Q: What does r²SCAN+rVV10 give for Mg3N6Te2 in C2/m, #12?
A: The net magnetic moment μ is 0.00 Bohr magnetons per atom.

Q: What does r²SCAN+rVV10 give for K2Ba3Hf2O5ClF5 in P4/nmm, #129?
A: The minimum energy spacing between the highest and second-highest valence bands near the band edge is 0.00 eV, the m_h* along the lightest direction is 1.16 m₀, the depth of the highest opposite-spin valence state below the valence band maximum is 0.00 eV and the energy separation between the highest and second-highest valence bands at the VBM k-point is 0.00 eV.

Task: estimate the r²SCAN+U result for Cu2Ti6O13 in C2/m, #12.
Answer: bulk modulus B 174 GPa

Task: estimate the r²SCAN+rVV10 result for pyrochlore La2Ce2O7.
Answer: lowest optical phonon frequency ω_opt(Γ) 80 cm-1 and highest phonon frequency at Γ with the non-analytical term correction 646 cm-1

Q: What does HSE06 give for 2H-WS2?
A: The calculated lowest direct bandgap is 2.23 eV and the calculated band gap including spin-orbit coupling is 1.71 eV.
In the lab, it shows a smallest direct gap of 1.98 eV (300 K, A exciton transition energy, exciton binding not added) and a band gap of 1.35 eV (2H, bulk).

Task: estimate the r²SCAN result for tetragonal BiOCl in P4/nmm, #129.
Answer: calculated electronic band gap 2.99 eV
Measurements on it find a band gap of 3.19 eV.

Task: estimate the r²SCAN+D4 result for BN in P63mc, #186.
Answer: modulus of elasticity in shear 409 GPa and Young's modulus 914 GPa
In the lab, BN (cubic, F-43m) shows a shear modulus of 409 GPa. In the lab, BN (hexagonal, P63/mmc) shows a Young's modulus of 84 GPa (ceramic, hot-pressed, parallel direction).

Q: What does r²SCAN give for the (1-10) surface plane of Rh4GaGeAs2 in P1, #1 (remark: on the second side of (1−10), next to Rh)?
A: The dissociation barrier of adsorbed H2 (r2SCAN) is 0.17 eV, the r2SCAN final-state (FS) energy of H2 split into neighbouring adsorbates is -0.34 eV and the energy of the H2 dissociation transition state with the r2SCAN functional is -0.27 eV.